Ti2C in No. 164 | RPA@r²SCAN | formation energy -0.64 eV per atom
tetragonal copper nitroprusside (FeCuC5N6O) | DFT-HSE06 | volume 19.9 Å³ per atom